{"compound": "Au3Bi5Sb", "space_group": "P31m", "system": "(10-10)-oriented surface, thickness t = 11.7 Å", "method": "PET-OMat-S (machine-learned potential)", "γ_surf [J/m²]": 0.38}
{"compound": "scheelite-type UGeO4", "system": "(001)-oriented surface, thickness t = 8.2 Å", "method": "PBEsol", "γ_surf [J/m²]": 1.00}
{"compound": "Pt7Au2", "space_group": "P-31m", "system": "(0001)-oriented surface, thickness t = 6.9 Å", "method": "TM", "remark": "doubtful: it includes the strain energy of another functional's geometry", "γ_surf [J/m²]": 2.07}
{"compound": "Nb5V", "space_group": "C2/m", "system": "(110) surface, 6.1 Å film", "method": "HSE06", "remark": "doubtful: it includes the strain energy of another functional's geometry", "γ_surf [J/m²]": 2.51}
{"compound": "ordered GaP0.6Sb0.4", "space_group": "Imm2", "system": "(100)-oriented surface, thickness t = 8.1 Å", "method": "MS-B86bl", "remark": "doubtful: it includes the strain energy of another functional's geometry", "γ_surf [J/m²]": 0.52}
{"compound": "LaPdGaAl2", "space_group": "Imm2", "system": "(100)-oriented surface, thickness t = 8.6 Å", "method": "LDA", "remark": "doubtful: it includes the strain energy of another functional's geometry", "γ_surf [J/m²]": 1.42}
{"compound": "NbW", "space_group": "Amm2", "system": "(110)-oriented surface, thickness t = 7.8 Å", "method": "r2SCAN", "γ_surf [J/m²]": 3.17}
{"compound": "CaCuIn", "space_group": "P-62m", "system": "(10-10) surface, 12.7 Å film", "method": "r2SCAN", "γ_surf [J/m²]": 0.95}
{"compound": "CoNi2Sn4", "space_group": "C2/m", "system": "(110) surface, 7.6 Å film", "method": "r²SCAN+rVV10", "remark": "doubtful: it includes the strain energy of another functional's geometry", "γ_surf [J/m²]": 1.46}
{"compound": "Pt3Sn2", "space_group": "Pnma", "system": "(001)-oriented surface, thickness t = 8.8 Å", "method": "PET-OMat-S (machine-learned potential)", "γ_surf [J/m²]": 0.66}
{"compound": "Mg2Y3In", "space_group": "P4/mmm", "system": "(110)-oriented surface, thickness t = 5.3 Å", "method": "HSE06", "remark": "doubtful: it includes the strain energy of another functional's geometry", "γ_surf [J/m²]": 1.05}
{"compound": "WTiSiGe3", "space_group": "C2", "system": "(100)-oriented surface, thickness t = 4.2 Å", "method": "PBEsol", "γ_surf [J/m²]": 1.31}
{"compound": "RhNiAl2", "space_group": "Fm-3m", "system": "(110)-oriented surface, thickness t = 4.1 Å", "method": "PET-OMat-S (machine-learned potential)", "γ_surf [J/m²]": 1.60}
{"compound": "YPdAuIn", "space_group": "F-43m", "system": "(110) surface, 4.8 Å film", "method": "SevenNet-0 (machine-learned potential)", "γ_surf [J/m²]": 0.75}
{"compound": "In2Se", "space_group": "P63/mmc", "system": "(0001) surface, 16.9 Å film", "method": "r2SCAN", "γ_surf [J/m²]": 0.20}
{"compound": "Y2Ge3N4O3", "space_group": "P-42_1m", "system": "(100)-oriented surface, thickness t = 3.9 Å", "method": "r²SCAN+D3(BJ)", "γ_surf [J/m²]": 2.18}